DFT results

a-InGaZnO4 with 6.9 surface OH sites per nm², band of the symmetric C-H stretch of CH3 bonded to Al (one mode per cell) at the reacting site before the step O-AlMe(OiPr)* + H2O → O-Al(OH)(OiPr)* + CH4 (earlier: AlMe2(OiPr) monomer binds at O-H and loses Me as CH4), 1.2 nm² cell
functional: rev-vdW-DF2
remark: one small patch, and a learned potential made the glass
average length of the bonds undergoing the stretching vibration: 1.103 Å

otherwise H-terminated Si(001)-2×1, band of the symmetric Ge-H stretch of GeH3 bonded to Ge (one mode per cell) at the reacting site after the step Ge2H6(g) → Ge2H5* + H* (at the two atoms of one dimer (bare Ge and bare Ge)), 2.4 nm² cell
functional: PBEsol
remark: the product may have lower forms
average length of the bonds undergoing the stretching vibration: 1.538 Å